Simulation summary

We ran HSE06@PBE on the (10-10) surface of CsTlI2 (space group P-3m1) (4.5 Å film) and found that its calculated band gap Eg is 3.54 eV.

When the Co-Ni-Cu-Al compound CoNiCu₂Al₆ (space group P3m1, no. 156) is calculated with GGA-PBEsol, the cell length a is 4.041 Å and the lattice parameter c is 9.821 Å.

When the yttrium scandium indium nitride Y₂ScIn₃N₆ (space group C2, no. 5) is calculated with GGA-PBEsol, the ΔHf is -0.88 eV per atom.

When a (100) slab of zirconium oxide ZrO₂ (space group P4₂/nmc, no. 137) (9.0 Å thick layer) is calculated with r²SCAN+rVV10 (remark: doubtful: it includes the strain energy of another functional's geometry), the surface energy is 1.86 J m⁻². In the lab, ZrO2 (tetragonal, P42/nmc) shows a mean surface energy of 0.9 J/m² (powder, nanostructure, surface enthalpy, nanocrystalline, area from XRD crystallite size, oxide melt solution calorimetry).

We ran PET-OMat-S (machine-learned potential) on the Co-Ni-Cu compound CoNiCu (space group I4mm, no. 107) and found that its K0 is 175 GPa.

When a Sn-on-Bi substitution in sodium bismuth oxide Na₃BiO₄ (space group P2/c, no. 13) (substituted fraction x = 1/4) is calculated with r²SCAN, the substitution energy is -0.93 eV.

When a 2D sheet of rhombohedral Sb₂Se₃ (thickness of 2 layers) is calculated with PBE+D3(BJ), the electron affinity (EA) is 4.89 eV. When Sb2Se3 (Pnma) is measured, the electron affinity is 4.15 eV.

When a 2D sheet of ordered InSe₀.₅S₀.₅ (space group R3m, no. 160) (thickness of 4 layers) is calculated with PBE0@PBE, the calculated Eg^dir is 1.919 eV.

When a (11-20) slab of yttrium lutetium oxide YLuO₃ (space group P3m1, no. 156) (7.2 Å thick layer) is calculated with revPBE, the calculated Eg^dir is 3.194 eV.

We ran GGA-PBE on a (0001) slab of Ti-Pb compound Ti₃Pb (space group P6₃/mmc, no. 194) (9.5 Å thick layer) (remark: doubtful: it includes the strain energy of another functional's geometry) and found that its surface energy is 1.29 J m⁻².

We ran GGA-PBE on the lanthanum yttrium chloride LaYCl₆ (space group P-6, no. 174) and found that its ΔHf is -2.37 eV per atom.

When Pd₆Si₂Ge (space group P-6, no. 174) is calculated with MACE-MPA-0 (machine-learned potential), the G_Hill is 49.00 GPa, the polycrystalline Young's modulus (Hill) is 133.4 GPa, the ω_max(Γ) of the simulation cell is 347.2 cm⁻¹ and the mixing enthalpy with respect to P-62m Pd₂Si and P-62m Pd₂Ge is -14.12 meV per atom.

We ran HSE on 2H-MnBaO₃ (space group P6₃/mmc, no. 194) and found that its calculated band gap Eg is 2.81 eV.

When a (11-20)-oriented GaSrSiH surface (space group P3m1, no. 156) (8.4 Å thick layer) is calculated with rSCAN (remark: doubtful: it includes the strain energy of another functional's geometry), the surface energy is 0.89 J m⁻².

When Al₂In₂As₂SbP (space group Pm, no. 6) is calculated with r²SCAN+D3(BJ) (remark: doubtful: it includes the strain energy of another functional's geometry), the mixing enthalpy with respect to Pmn21 InAlAsSb and Pmn21 InAlAsP is 19.07 meV per atom.

We ran GGA-PBE on the (11-20) surface of L11 PtCu (space group R-3m) (9.6 Å film) (remark: doubtful: the k-mesh, or the interpolation on it, may be too coarse) and found that its density of states within about 0.2 eV of the Fermi energy is 0.580 states/eV per atom.